DFT results

crystal	space group	case	theory	remark	net moment [μB/atom]
tetragonal Mn3Pd4In	I4/mmm, #139	under an applied pressure of 2 GPa	r²SCAN	not the ground state	1.71